Simulation summary

crystal; space group; functional; remark; transverse acoustic velocity vT in polycrystalline form [km/s]; ΘD (elastic) [K]; observed
Ba₄Pd₄TeSe₃; Imm2; SevenNet-0 (machine-learned potential); -; 1.660; 183.7; -
Y4AlGaSi4; C2/m; PET-OMAD-S (machine-learned potential); -; 3.346; 408.2; -
BaRuPb₂O₆; R-3; PBEsol; -; 1.596; 214.8; -
Be2Zn3CdSe3STe2; P1; PET-MAD-S 1.6+D3(BJ) (machine-learned potential); -; 2.438; 286.9; -
Cu2Ag2In; Cm; PET-OMAD-S (machine-learned potential); doubtful: it relaxed to a cell whose proportions differ from the given one's by over 8%; 1.415; 192.2; -
Na₂YBiTe₃Se; Pm; PET-MAD-S 1.6 (machine-learned potential); -; 1.856; 195.2; -
Y₂AgHgGa₄Al₂; C222; PET-OMat-S (machine-learned potential); -; 2.211; 271.6; -
CdMg2Se2Te; Cmc21; PBEsol; -; 1.784; 195.1; -
In₂TeS; Pmn2₁; PBEsol; -; 1.711; 187.5; -
Sr2CaMgO4; Cmmm; PBEsol; -; 3.740; 506.5; -
Sn₂Pt₂S₇Te; Cm; PBEsol; -; 2.107; 245.4; -
CdHg₃Sn₄S₄; Cm; PBEsol; -; 1.137; 129.6; -
CrFeF₆; R-3; CHGNet 0.3.0 (machine-learned potential); not the ground state; 2.816; 392.3; -
MgCdHgSe₃; Cm; r2SCAN; -; 1.657; 182.6; -
Ag₂ZnGeSe₂S₂; C2; PET-OMAD-S (machine-learned potential); -; 1.910; 226.9; -
Sc6IrRuPt4; C2/m; PET-OMAD-S (machine-learned potential); -; 1.557; 205.2; -
Ti₃Ir; Immm; PBEsol; -; 2.994; 402.0; Ti3Ir (A15, Pm-3n): Debye temperature 238 K
Sc₂Se₂Te; Immm; PBEsol; -; 2.504; 279.4; -
ZrMn3CoCu; R3m; SevenNet-l3i5 (machine-learned potential); -; 2.259; 323.8; -
Pd4Te7Se; P3m1; PET-OMAD-S (machine-learned potential); -; 1.795; 210.2; -
RuCu₃Ni₂; P3m1; PBEsol; -; 2.635; 390.4; -
HfZr₃Ta₄N₄; I4mm; PET-OMat-S (machine-learned potential); -; 2.922; 398.1; -
HfTa₅Sn₂; P-4m2; PET-OMat-S (machine-learned potential); -; 1.649; 207.1; -
MgSnPAs; I212121; PBEsol; -; 2.444; 274.4; -